Computed values

With HISS, we obtain for the (100) face of Ta4Rh5 [I4/mmm] (d_slab = 16.8 Å) (remark: doubtful: it includes the strain energy of another functional's geometry) a surface energy of 2.88 J/m2.

With N12, we obtain for the (100) surface of PtNi2 [C2/m] (11.6 Å film) (remark: doubtful: it includes the strain energy of another functional's geometry) a surface energy of 2.34 J/m2.

Calculations on the (110) face of Rh3NiGa2 [P4/mmm] (d_slab = 8.4 Å) with PET-OMat-S (machine-learned potential) yield a surface energy of 1.44 J/m2.

With mBEEF, we obtain for the (110) surface of AgAl3 [P4/nmm] (8.1 Å film) (remark: doubtful: it includes the strain energy of another functional's geometry) a surface energy of 1.01 J/m2.

With HISS, we obtain for the (010) surface of MgZn2Te3 [Cmc21] (11.4 Å film) (remark: doubtful: it includes the strain energy of another functional's geometry) a surface energy of 0.36 J/m2.

Calculations on the (010) face of PdCu5Zn6 [Cmmm] (d_slab = 11.4 Å) with HISS (remark: doubtful: it includes the strain energy of another functional's geometry) yield a surface energy of 1.39 J/m2.

With HSE06, we obtain for the (101) face of Zr4RuRh [P4/mmm] (d_slab = 9.4 Å) (remark: doubtful: it includes the strain energy of another functional's geometry) a surface energy of 2.07 J/m2.

With SevenNet-l3i5 (machine-learned potential), we obtain for the (010) face of CsNa2H3 [Immm] (d_slab = 9.5 Å) a surface energy of 0.20 J/m2.

With PBEsol, we obtain for the (110) surface of Sr2MgAg [P4/mmm] (8.3 Å film) a surface energy of 0.53 J/m2.

With r2SCAN+SOC, we obtain for the (110) face of Zr4TiN5 [I4/m] (d_slab = 10.0 Å) (remark: doubtful: it includes the strain energy of another functional's geometry) a surface energy of 2.33 J/m2.

Calculations on the (110) surface of MgNiN [P4/mmm] (6.6 Å film) with PBEsol yield a surface energy of 0.86 J/m2.

With HSE06, we obtain for the (110) face of SrWGaO5 [C2/c] (d_slab = 10.3 Å) (remark: doubtful: it includes the strain energy of another functional's geometry) a surface energy of 0.75 J/m2.

With HSE06, we obtain for the (100) surface of GaAlAsSb [Pmm2] (6.3 Å film) a surface energy of 0.69 J/m2.

With PET-OMAD-S (machine-learned potential), we obtain for the (010) face of Sc2PtPdGa4 [Amm2] (d_slab = 8.4 Å) a surface energy of 1.49 J/m2.

With PBEsol, we obtain for the (100) surface of Sc4Ru3Co [I4/mmm] (4.4 Å film) a surface energy of 1.95 J/m2.

Calculations on the (10-10) surface of Mg4NiAu2 [R-3m] (3.9 Å film) with HSEsol (remark: doubtful: it includes the strain energy of another functional's geometry) yield a surface energy of 1.15 J/m2.

Calculations on the (001) face of rock-salt sodium hydride (d_slab = 7.2 Å) with r2SCAN+D3(BJ) (remark: doubtful: it includes the strain energy of another functional's geometry) yield a surface energy of 0.36 J/m2.

Calculations on the (100) face of zinc oxide [Pnma] (d_slab = 14.2 Å) with r2SCAN yield a surface energy of 0.90 J/m2.

With r2SCAN, we obtain for the (10-10) face of Ti3AgTe6 [R-3] (d_slab = 7.6 Å) (remark: doubtful: it includes the strain energy of another functional's geometry) a surface energy of 0.41 J/m2.

With SevenNet-0 (machine-learned potential), we obtain for the (11-20) face of Ti3WRu4 [R-3m] (d_slab = 8.6 Å) a surface energy of 1.59 J/m2.

Calculations on the (010) face of HfTi2Se [Cmcm] (d_slab = 14.6 Å) with PBEsol yield a surface energy of 2.24 J/m2.

With PET-OMat-S (machine-learned potential), we obtain for the (11-20) face of Co3Al [P-6m2] (d_slab = 3.8 Å) a surface energy of 2.10 J/m2.

Calculations on the (101) face of TaNb2O6 [P42/mnm] (d_slab = 8.6 Å) with SevenNet-0 (machine-learned potential) yield a surface energy of 0.98 J/m2.

Calculations on the (100) face of LaRuGe [P4/nmm] (d_slab = 12.9 Å) with r2SCAN yield a surface energy of 1.18 J/m2.

Calculations on the (110) surface of Ir3Ni [Pmmm] (6.5 Å film) with r2SCAN yield a surface energy of 2.43 J/m2.

Calculations on the (11-20) surface of HfTi3As2P2 [P3m1] (7.1 Å film) with r2SCAN yield a surface energy of 1.70 J/m2.

Calculations on the (100) face of red lead [Pbam] (d_slab = 13.6 Å) with SevenNet-l3i5 (machine-learned potential) yield a surface energy of 0.23 J/m2.

With SevenNet-0 (machine-learned potential), we obtain for the (110) face of L10 FeNi [P4/mmm] (d_slab = 7.0 Å) a surface energy of 2.03 J/m2.

With MACE-MPA-0 (machine-learned potential), we obtain for the (100) face of HfCoGe [Pnma] (d_slab = 12.8 Å) a surface energy of 2.19 J/m2.

With HISS, we obtain for the (010) surface of InAl3As3Sb [Cm] (4.2 Å film) (remark: doubtful: it includes the strain energy of another functional's geometry) a surface energy of 0.59 J/m2.

With PET-MAD-S 1.6 (machine-learned potential), we obtain for the (010) surface of Cd2ZnS2Te [Imm2] (8.4 Å film) a surface energy of 0.38 J/m2.

With PBEsol, we obtain for the (100) face of CsRbBi2S4 [C2] (d_slab = 7.8 Å) a surface energy of 0.14 J/m2.